{"compound": "gaseous Ti(NMe2)3(OSiH3)", "system": "name: tris(dimethylamido)(siloxo)titanium", "method": "ωB97M-V//ωB97X-D3(BJ)", "Ti 3d share of the extra electron's orbital in the relaxed anion [%]": 89, "root-mean-square radius of the extra electron's orbital in the relaxed anion [Å]": 1.2}